Simulation summary

Formula  Symmetry  Method  Computed energy band gap [eV]
ordered Ga0.625Al0.375Sb  R3m, no. 160  HSE06 hybrid DFT  1.04